DFT results

Crystal; Symmetry; Theory; Result
Ti2CoPd; P4/mmm; r2SCAN meta-GGA; "average Bader volume per Ti atom 10.2 Å3; average Bader volume per Co atom 17.1 Å3; average Bader volume per Pd atom 20.7 Å3"
SnS2; R-3m; r²SCAN+rVV10; "average Bader volume per Sn atom 14.4 Å3; average Bader volume per S atom 27.6 Å3"
In7Ga3Sn2; P2/m; r2SCAN meta-GGA; "average Bader volume per In atom 28.6 Å3; average Bader volume per Ga atom 21.5 Å3; average Bader volume per Sn atom 27.9 Å3"
SrNi2TeO6; R3; r²SCAN+U; "average Bader volume per Sr atom 15.2 Å3; average Bader volume per Ni atom 9.6 Å3; average Bader volume per Te atom 8.6 Å3; average Bader volume per O atom 12.5 Å3"
Pb2MgFeO6; R3; r²SCAN+U; "average Bader volume per Pb atom 15.8 Å3; average Bader volume per Mg atom 4.8 Å3; average Bader volume per Fe atom 7.8 Å3; average Bader volume per O atom 13.2 Å3"
Sr6Pd3Ga; P21/m; r2SCAN meta-GGA; "average Bader volume per Sr atom 26.8 Å3; average Bader volume per Pd atom 45.8 Å3; average Bader volume per Ga atom 46.1 Å3"
Mg2NiPd; P4/mmm; r2SCAN meta-GGA; "average Bader volume per Mg atom 5.4 Å3; average Bader volume per Ni atom 22.8 Å3; average Bader volume per Pd atom 25.4 Å3"
Cs2KVF6; R-3m; r²SCAN+U; "average Bader volume per Cs atom 33.7 Å3; average Bader volume per K atom 17.9 Å3; average Bader volume per V atom 7.7 Å3; average Bader volume per F atom 15.3 Å3"
NiAs-type PtSn; P63/mmc; r2SCAN meta-GGA; "average Bader volume per Pt atom 22.2 Å3; average Bader volume per Sn atom 18.4 Å3"
CaAu6Sb2; C2/m; r2SCAN meta-GGA; "average Bader volume per Ca atom 14.0 Å3; average Bader volume per Au atom 24.4 Å3; average Bader volume per Sb atom 21.9 Å3"
Au14GeSb; Amm2; r2SCAN meta-GGA; "average Bader volume per Au atom 18.2 Å3; average Bader volume per Ge atom 15.7 Å3; average Bader volume per Sb atom 18.7 Å3"
Sr8RhPd2; C2/m; r²SCAN+rVV10; "average Bader volume per Sr atom 37.8 Å3; average Bader volume per Rh atom 55.1 Å3; average Bader volume per Pd atom 48.2 Å3"
ScIn2Se4; R-3m; r²SCAN+rVV10; "average Bader volume per Sc atom 11.5 Å3; average Bader volume per In atom 22.0 Å3; average Bader volume per Se atom 34.0 Å3"
Zr3Ti2Al4; C2/m; r2SCAN meta-GGA; "average Bader volume per Zr atom 17.5 Å3; average Bader volume per Ti atom 14.3 Å3; average Bader volume per Al atom 22.0 Å3"
Y3ZnC; Pm-3m; r2SCAN meta-GGA; "average Bader volume per Y atom 18.4 Å3; average Bader volume per Zn atom 41.5 Å3; average Bader volume per C atom 19.9 Å3"
C32H32N2O2; P-1; r²SCAN+rVV10; "average Bader volume per C atom 9.8 Å3; average Bader volume per H atom 6.6 Å3; average Bader volume per O atom 14.1 Å3; average Bader volume per N atom 21.2 Å3"
Y2PtSi; P21/m; r2SCAN meta-GGA; "average Bader volume per Y atom 15.9 Å3; average Bader volume per Pt atom 30.7 Å3; average Bader volume per Si atom 27.6 Å3"
InTeSe3; P21/m; r²SCAN+rVV10; "average Bader volume per In atom 16.9 Å3; average Bader volume per Te atom 27.8 Å3; average Bader volume per Se atom 31.5 Å3"
BaSr2RuO6; P21/c; r2SCAN meta-GGA; "average Bader volume per Ba atom 23.2 Å3; average Bader volume per Sr atom 17.1 Å3; average Bader volume per Ru atom 9.4 Å3; average Bader volume per O atom 14.7 Å3"
Y3FeSi3; C2/m; r2SCAN meta-GGA; "average Bader volume per Y atom 16.4 Å3; average Bader volume per Fe atom 16.2 Å3; average Bader volume per Si atom 25.2 Å3"
Sr2MnGaO5; Fmmm; r²SCAN+U; "average Bader volume per Sr atom 15.7 Å3; average Bader volume per Mn atom 8.1 Å3; average Bader volume per Ga atom 9.9 Å3; average Bader volume per O atom 14.2 Å3"
Fr2CoMnS4; Fddd; r²SCAN+rVV10; "average Bader volume per Fr atom 41.5 Å3; average Bader volume per Co atom 11.7 Å3; average Bader volume per Mn atom 11.4 Å3; average Bader volume per S atom 32.2 Å3"
Th(HSO4)2(SO4); P-1; r2SCAN meta-GGA; "average Bader volume per Th atom 16.5 Å3; average Bader volume per H atom 1.6 Å3; average Bader volume per S atom 3.4 Å3; average Bader volume per O atom 15.4 Å3"
Ca2Au7Ga; P-4m2; r2SCAN meta-GGA; "average Bader volume per Ca atom 13.8 Å3; average Bader volume per Au atom 23.8 Å3; average Bader volume per Ga atom 15.3 Å3"
V3Zn3C; Fd-3m; r2SCAN meta-GGA; "average Bader volume per V atom 10.5 Å3; average Bader volume per Zn atom 14.0 Å3; average Bader volume per C atom 11.5 Å3"
BaMg3TiN4; Cm; r2SCAN meta-GGA; "average Bader volume per Ba atom 22.8 Å3; average Bader volume per Mg atom 5.4 Å3; average Bader volume per Ti atom 8.8 Å3; average Bader volume per N atom 19.4 Å3"
Fe5Co2Ni3; C2/m; r2SCAN meta-GGA; "average Bader volume per Fe atom 10.8 Å3; average Bader volume per Co atom 12.0 Å3; average Bader volume per Ni atom 12.0 Å3"
Ba2InGe2; C2/m; r2SCAN meta-GGA; "average Bader volume per Ba atom 30.2 Å3; average Bader volume per In atom 33.3 Å3; average Bader volume per Ge atom 33.8 Å3"
NiMo6Se8; P1; r2SCAN meta-GGA; "average Bader volume per Ni atom 12.7 Å3; average Bader volume per Mo atom 14.0 Å3; average Bader volume per Se atom 27.0 Å3"
Rb4Co2S5; P-1; r²SCAN+rVV10; "average Bader volume per Rb atom 27.8 Å3; average Bader volume per Co atom 12.0 Å3; average Bader volume per S atom 33.3 Å3"
Ba2SrTeO6; Fm-3m; r2SCAN meta-GGA; "average Bader volume per Ba atom 24.3 Å3; average Bader volume per Sr atom 14.8 Å3; average Bader volume per Te atom 8.2 Å3; average Bader volume per O atom 14.6 Å3"
CaPt4As6; C2/c; r2SCAN meta-GGA; "average Bader volume per Ca atom 14.1 Å3; average Bader volume per Pt atom 22.9 Å3; average Bader volume per As atom 18.1 Å3"